Calculated properties

1. Pd8Sn3 (space group C2/m), +3% uniaxial strain along [100]: PET-OMAD-S (machine-learned potential) strain energy Es 2.766 meV atom⁻¹, uniaxial stress σ (positive in tension) 1.800 GPa
2. Ti6C3N2 (space group #12), -3% biaxial strain parallel to (010), zero out-of-plane strain: GFN1-xTB (tight binding) strain energy Es 32.11 meV atom⁻¹, avg. in-plane stress (+ = tension) -18.56 GPa
3. CuPtCo5 (space group #107), +0.75% shear, axes [110] and [001]: EAM (force field) strain energy Es 0.197 meV atom⁻¹, τ 0.719 GPa
4. ordered Ga0.625Al0.375Te0.125Se0.875 (space group #156), -2.25% biaxial strain parallel to (0001), zero out-of-plane strain: rev-vdW-DF2 strain energy Es 9.881 meV atom⁻¹, avg. in-plane stress (+ = tension) -2.761 GPa
5. CoPt3 (space group Pm-3m), +1% uniaxial strain along [001]: PET-OMat-S (machine-learned potential) strain energy Es 0.719 meV atom⁻¹, uniaxial stress σ (positive in tension) 1.576 GPa
6. ordered Sn0.5Ge0.5Se0.5Te0.5 (space group #6), biaxially strained by +1.5% in the (001) plane: r2SCAN+rVV10 strain energy Es 2.549 meV atom⁻¹, avg. in-plane stress (+ = tension) 1.025 GPa
7. triclinic CaGe2O5, biaxially strained by +1% in the (010) plane: DFT (PBEsol) strain energy Es 1.843 meV atom⁻¹, avg. in-plane stress (+ = tension) 2.654 GPa
8. Y8Pd (space group P-62m), -1.6% biaxial strain in the (0001) plane: MACE-MPA-0 (machine-learned potential) strain energy Es 3.973 meV atom⁻¹, avg. in-plane stress (+ = tension) -1.330 GPa
9. CuIn2Bi (space group R3m), +2.4% biaxial strain in the (0001) plane, other dimensions held: SevenNet-0 (machine-learned potential) strain energy Es 8.252 meV atom⁻¹, avg. in-plane stress (+ = tension) 2.048 GPa
10. stannite-type HgCu2GeS4, +2% [100] uniaxial strain: PBEsol+SOC strain energy Es 1.224 meV atom⁻¹, uniaxial stress σ (positive in tension) 1.029 GPa
11. Ge5Se7 (space group #12), +2% [100] uniaxial strain: DFT (r2SCAN) strain energy Es 1.101 meV atom⁻¹, uniaxial stress σ (positive in tension) 0.758 GPa
12. PdSiTe (space group #29), biaxially strained by +2% in the (100) plane: SevenNet-l3i5 (machine-learned potential) strain energy Es 3.820 meV atom⁻¹, avg. in-plane stress (+ = tension) 1.413 GPa